With MACE-MPA-0 (machine-learned potential), we obtain for rhombohedral Al4CuPt (R-3m) a volume of 17 Å³ per atom.
Calculations on rhombohedral Bi2HfMgO6 (R3) (+4.5% shear strain between [11-20] and [0001]) with DD-RSH-CAM yield a calculated smallest direct gap of 5.370 eV.
Calculations on orthorhombic H2Sr (Pnma) (on the lattice of CaH2) with DFT-r2SCAN yield a calculated smallest direct gap of 4.424 eV.
With AM05+SOC, we obtain for CaLaIrGa (Amm2) a density of states within about 0.2 eV of the Fermi level of 0.694 states/eV per atom and a mean Fermi velocity of 3.215 10⁵ m/s.